compound; space group; theory; remark; result
Ge2As2Te5; P-3m1, trigonal; HSE06 with spin–orbit coupling; -; "undoped carriers of each sign (300 K) 8.5e+15 per cm³; undoped carriers of each sign (600 K) 1.6e+18 per cm³; undoped carriers of each sign (900 K) 1.4e+19 per cm³"
YSb3S6; P2_1/m, monoclinic; HSE06 with spin–orbit coupling; -; undoped carriers of each sign (900 K) 1.2e+16 per cm³
VP2; C2/m, monoclinic; HSE06 with spin–orbit coupling; -; "undoped carriers of each sign (300 K) 1.4e+20 per cm³; undoped carriers of each sign (600 K) 1.9e+20 per cm³; undoped carriers of each sign (900 K) 2.8e+20 per cm³"
ullmannite-type IrBiTe; -; HSE06 with spin–orbit coupling; -; "undoped carriers of each sign (600 K) 3.1e+16 per cm³; undoped carriers of each sign (900 K) 1.1e+18 per cm³"
InSbS; Cm, monoclinic; r2SCAN with spin–orbit coupling; The undoped crystal's own electrons and holes change the coefficient by 10 μV/K or more up to 10¹⁸ per cm³ at 900 K, and the second set's often at heavier doping and lower temperature too. Those values hang on the gap, and on giving electrons and holes the same relaxation time. r2SCAN usually makes a gap too narrow. HSE06 gives these bands a gap of 1.22 eV; "undoped carriers of each sign (600 K) 4.5e+15 per cm³; undoped carriers of each sign (900 K) 1.9e+17 per cm³"
PtGeS; Pca2_1, orthorhombic; r2SCAN with spin–orbit coupling; The undoped crystal's own electrons and holes change the coefficient by 10 μV/K or more up to 10¹⁸ per cm³ at 900 K, and the second set's often at heavier doping and lower temperature too. Those values hang on the gap, and on giving electrons and holes the same relaxation time. r2SCAN usually makes a gap too narrow. HSE06 gives these bands a gap of 1.39 eV; "undoped carriers of each sign (600 K) 2.7e+15 per cm³; undoped carriers of each sign (900 K) 2.1e+17 per cm³"
Na2PdP2O7; C2/c; r2SCAN with spin–orbit coupling; The holes are so heavy that they may hop rather than move in bands, which the calculation assumes; undoped carriers of each sign (900 K) 1e+16 per cm³
D024 Pd3Hf; P6_3/mmc, hexagonal; r2SCAN with spin–orbit coupling; The undoped crystal's own electrons and holes change the coefficient by 10 μV/K or more up to 10²¹ per cm³ at 300 K, up to 10²¹ at 600 K and up to 10²¹ at 900 K, and the second set's often at heavier doping and lower temperature too. Those values hang on the overlap, and on giving electrons and holes the same relaxation time. HSE06 gives these bands no gap; "undoped carriers of each sign (300 K) 1.3e+21 per cm³; undoped carriers of each sign (600 K) 1.3e+21 per cm³; undoped carriers of each sign (900 K) 1.4e+21 per cm³"
half-Heusler PdScSb; -; r2SCAN with spin–orbit coupling; The undoped crystal's own electrons and holes change the coefficient by 10 μV/K or more up to 10¹⁸ per cm³ at 300 K, up to 10¹⁹ at 600 K and up to 10²⁰ at 900 K, and the second set's often at heavier doping and lower temperature too. Those values hang on the gap, and on giving electrons and holes the same relaxation time. HSE06 gives these bands a gap of 0.40 eV; "undoped carriers of each sign (300 K) 1.9e+17 per cm³; undoped carriers of each sign (600 K) 7.7e+18 per cm³; undoped carriers of each sign (900 K) 3.4e+19 per cm³"
VAg3Se3S; R3m, rhombohedral; r2SCAN with spin–orbit coupling; The undoped crystal's own electrons and holes change the coefficient by 10 μV/K or more up to 10¹⁸ per cm³ at 600 K and up to 10¹⁹ at 900 K, and the second set's often at heavier doping and lower temperature too. Those values hang on the gap, and on giving electrons and holes the same relaxation time. r2SCAN usually makes a gap too narrow. HSE06 gives these bands a gap of 1.53 eV; "undoped carriers of each sign (600 K) 3.4e+17 per cm³; undoped carriers of each sign (900 K) 7.5e+18 per cm³"
PtSrGeO5; C2/c, monoclinic; r2SCAN with spin–orbit coupling; The undoped crystal's own electrons and holes change the coefficient by 10 μV/K or more up to 10¹⁹ per cm³ at 600 K and up to 10²⁰ at 900 K, and the second set's often at heavier doping and lower temperature too. Those values, of which some even have their sign reversed, hang on the gap, and on giving electrons and holes the same relaxation time. r2SCAN usually makes a gap too narrow. HSE06 gives these bands a gap of 1.90 eV; "undoped carriers of each sign (600 K) 8.2e+17 per cm³; undoped carriers of each sign (900 K) 1e+19 per cm³"
Ag2CaSiTe4; I-42m, tetragonal; HSE06 with spin–orbit coupling; -; undoped carriers of each sign (900 K) 7.7e+14 per cm³